compound	case	theory	remark	result
bare W(110)	reaction Mo(MeCp)(CO)2(NO) → O* + C8H7MoNO2* (Mo(MeCp)(CO)2(NO) = dicarbonyl(methylcyclopentadienyl)(nitrosyl)molybdenum), 1.13 nm² cell, gas at 10 Pa	transition-state theory on optB88-vdW//r2SCAN+rVV10	r2SCAN+rVV10 missed its lab check on sticking probabilities; an upper limit; no saddle was found	log10 of the reactive uptake coefficient at 250 °C 0.0
gas-phase reaction Si(OCH3)3(CH2CH2CH3) + Si(OH)(NH2)3 → Si(NH2)3(OSi(OCH3)2(CH2CH2CH3)) + CH3OH	second reactant: a molecular model of a silanol on nitride; surface modeled: silicon nitride	transition-state theory with Eckart tunneling on ωB97M-V//ωB97X-D3(BJ)	not checked against measurements	log10 of the per-collision reaction probability at 100 °C in the high-pressure limit -18.1; log10 of the per-collision reaction probability at 200 °C in the high-pressure limit -16.1; log10 of the per-collision reaction probability at 300 °C in the high-pressure limit -14.7; log10 of the per-collision reaction probability at 400 °C in the high-pressure limit -13.7
clean TiN(100)	reaction [Cl]* + Ru(EtCp)2 → EtCp* + [Cl]Ru(EtCp) (Ru(EtCp)2 = bis(ethylcyclopentadienyl)ruthenium) at a full inhibitor layer of dichlorodimethylsilane (bound by SiMe2Cl2 → SiC2H6Cl* + Cl*; 1.7 per nm²), surface cell area 1.78 nm², p = 10 Pa	transition-state theory on optB88-vdW//r2SCAN+rVV10	not checked against measurements; no saddle was found; the products lie above the transition state; with estimated vibrations	log10 of the reactive uptake coefficient at 250 °C -29.3
a-Al2O3 (7.2 OH/nm²)	reaction [C2H5O]* + Mo(PhEt)2 → [C2H5O]Mo(PhEt)* + PhEt (Mo(PhEt)2 = bis(ethylbenzene)molybdenum) at a full inhibitor layer of ethanol (bound by EtOH + OH* → C2H5O* + H2O; 5.4 per nm²), surface cell area 1.11 nm², p = 10 Pa	transition-state theory on rev-vdW-DF2//r2SCAN+rVV10	not checked against measurements; an unconfirmed saddle; one patch of a glass that a learned potential made; the slab has a lower form; with estimated vibrations	log10 of the reactive uptake coefficient at 250 °C -28.7
gas-phase reaction H2O + Si(OCH3)(OSiH3)3 → CH3OH + Si(OH)(OSiH3)3	second reactant: a molecular model of a methoxy group; surface modeled: silica	transition-state theory with Eckart tunneling on ωB97M-V//ωB97X-D3(BJ)	not checked against measurements	log10 of the per-collision reaction probability at 100 °C in the high-pressure limit -18.1; log10 of the per-collision reaction probability at 200 °C in the high-pressure limit -15.6; log10 of the per-collision reaction probability at 300 °C in the high-pressure limit -13.9; log10 of the per-collision reaction probability at 400 °C in the high-pressure limit -12.6
amorphous Si3N4 with 4.3 NH2 and 4.3 NH per 100 Å² of surface	reaction N-H* + Hf(NEtMe)4 → N-Hf(NEtMe)3* + HNEtMe (Hf(NEtMe)4 = tetrakis(ethylmethylamido)hafnium) at a full inhibitor layer of acetylacetone (enol) (bound by Hacac + NH2* → C5H7O2* + NH3; 3.4 per nm²), less one molecule per cell,, surface cell area 1.16 nm², p = 10 Pa	transition-state theory on r2SCAN+rVV10	not checked against measurements; from a constrained structure, not a true saddle; its edge-sharing tetrahedra may be unusually reactive; one patch of a glass that a learned potential made; the slab has a lower form; with estimated vibrations	log10 of the reactive uptake coefficient at 250 °C -24.1
amorphous SiO2 with 4.1 OH per nm²	reaction [C2H3O2]* + Mo(C6H6)2 → [C2H3O2]Mo(C6H6)* + C6H6 at a full inhibitor layer of acetic acid (bound by AcOH + OH* → C2H3O2* + H2O; 3.4 per nm²), less one molecule per cell,, 1.45 nm² cell, gas at 10 Pa	transition-state theory on r2SCAN+rVV10	not checked against measurements; a structure isn't fully relaxed; from a constrained structure, not a true saddle; one patch of a glass that a learned potential made; the slab has a lower form; with estimated vibrations	log10 of the reactive uptake coefficient at 250 °C -16.4
clean Mo(110)	reaction [C8H17S]* + MoCl5 → Cl* + [C8H17S]MoCl4* at a full inhibitor layer of 1-octanethiol (bound by OctSH → C8H17S* + ½ H2; 5.9 per nm²), surface cell area 1.54 nm², p = 10 Pa	transition-state theory on optB88-vdW//r2SCAN+rVV10	not checked against measurements; from a constrained structure, not a true saddle; the top may be a constrained point on the way into the layer; with estimated vibrations	log10 of the reactive uptake coefficient at 400 °C -21.6
amorphous WO3 with 4.1 OH per nm² (a model of tungsten's native oxide)	reaction O-H* + Hf(OiPr)4 → O-Hf(OiPr)3* + iPrOH (Hf(OiPr)4 = tetraisopropoxohafnium), 1.46 nm² cell, gas at 10 Pa	transition-state theory on ωB97M-V//r2SCAN+rVV10	r2SCAN+rVV10 missed its lab check on sticking probabilities; an upper limit; no saddle was found; one patch of a glass that a learned potential made	log10 of the reactive uptake coefficient at 250 °C 0.0
metathesis reaction CrO2Cl2 + Al(CH3)3 → CrO2(CH3)Cl + Al(CH3)2Cl in the gas phase	-	transition-state theory with Eckart tunneling on ωB97M-V//ωB97X-D3(BJ)	not checked against measurements	log10 of the per-collision reaction probability at 100 °C in the high-pressure limit -7.9; log10 of the per-collision reaction probability at 200 °C in the high-pressure limit -7.5; log10 of the per-collision reaction probability at 300 °C in the high-pressure limit -7.3; log10 of the per-collision reaction probability at 400 °C in the high-pressure limit -7.1
bare (001) face of TiSi2 in the C54 structure (Strukturbericht notation)	reaction Mo(NtBu)2(NMe2)2 → Mo(NtBu)2(NMe2)* + NMe2* (Mo(NtBu)2(NMe2)2 = bis(tert-butylimido)bis(dimethylamido)molybdenum), surface cell area 1.57 nm², p = 10 Pa	transition-state theory on rev-vdW-DF2//r2SCAN+rVV10	this method missed its lab check on sticking probabilities; an upper limit; no saddle was found; other bonds change too; the slab has a lower form	log10 of the reactive uptake coefficient at 250 °C 0.0
a-Ta2O5 (4.7 OH/nm²)	reaction O-H* + MoO2Br2 → O-MoO2Br* + HBr, surface cell area 1.27 nm², p = 10 Pa	transition-state theory on rev-vdW-DF2//r2SCAN+rVV10	this method missed its lab check on sticking probabilities; a lower path may exist; one patch of a glass that a learned potential made; the slab has a lower form; with estimated vibrations	log10 of the reactive uptake coefficient at 250 °C 0.0
the gas-phase silylation TiCpCl3 + SiH4 → Ti(SiH3)Cl3 + CpH	-	transition-state theory with Eckart tunneling on ωB97M-V//ωB97X-D3(BJ)	not checked against measurements	log10 of the per-collision reaction probability at 100 °C in the high-pressure limit -42.7; log10 of the per-collision reaction probability at 200 °C in the high-pressure limit -34.7; log10 of the per-collision reaction probability at 300 °C in the high-pressure limit -29.4; log10 of the per-collision reaction probability at 400 °C in the high-pressure limit -25.7
the gas-phase abstraction IrH(CO)4 + CH3 → Ir(CO)4 + CH4	-	transition-state theory with Eckart tunneling on ωB97M-V//ωB97X-D3(BJ)	not checked against measurements; strong spin-orbit coupling is left out	log10 of the per-collision reaction probability at 100 °C in the high-pressure limit -4.5; log10 of the per-collision reaction probability at 200 °C in the high-pressure limit -4.3; log10 of the per-collision reaction probability at 300 °C in the high-pressure limit -4.2; log10 of the per-collision reaction probability at 400 °C in the high-pressure limit -4.1